Calculated properties

cubic ScAl<sub>3</sub>(110)/cubic CdTe(110) | r2SCAN+rVV10 with HSE06 band edges (remark: this method failed a lab check: a barrier's change between two metals on one substrate) | Schottky barrier to the conduction band 0.24 eV | Schottky barrier to the valence band 1.05 eV
YAs on an AlN(0001) substrate | r2SCAN with HSE06 band edges (remark: this method failed its lab check) | Schottky barrier to the conduction band 3.29 eV | Schottky barrier to the valence band 2.32 eV
B2 ErMg(100)/rock-salt MgO(100) | r2SCAN+rVV10 with HSE06 band edges (remark: this method failed a lab check: a barrier's change between two metals on one substrate; 4f levels left out) | Schottky barrier to the conduction band 1.59 eV | Schottky barrier to the valence band 5.11 eV
rhombohedral NiBr<sub>2</sub>(0001) with a tetragonal CaO<sub>2</sub>(001) overlayer | r2SCAN+rVV10 with HSE06 band edges | valence band discontinuity ΔE<sub>v</sub> (positive if higher in the film) 0.80 eV | conduction band discontinuity ΔE<sub>c</sub> (positive if higher in the film) 2.63 eV
amorphous Be2Y2O5 on GaN | r2SCAN with hybrid band edges (remark: a learned potential made the glass; this method failed a lab check: barrier for electrons) | electron tunneling barrier 1.936 eV
F-43m CuI(110) on F-43m ZnTe(110) | r2SCAN+rVV10 with HSE06 band edges (remark: not checked against measurements) | valence band discontinuity ΔE<sub>v</sub> (positive if higher in the film) -0.07 eV | conduction band discontinuity ΔE<sub>c</sub> (positive if higher in the film) 0.45 eV
F-43m BN(110) on R-3 MgPdF6(01-12) | r2SCAN+rVV10 | work of separation (WoS) 0.84 J/m^2 | shortest interfacial contact distance 1.43 Å | interface dipole barrier -0.46 eV
AlAs<sub>1−x</sub>Sb<sub>x</sub> (x = 0.5625)/In<sub>x</sub>Al<sub>1−x</sub>As (x = 0.8125) heterostructure (substrate: InP(110)) | HSE06 with spin–orbit coupling | conduction band discontinuity ΔE<sub>c</sub> (positive if higher in the second layer) -0.679 eV | valence band discontinuity ΔE<sub>v</sub> (positive if higher in the first layer) 0.053 eV | theoretical bandgap of the first layer 1.399 eV | theoretical bandgap of the second layer 0.773 eV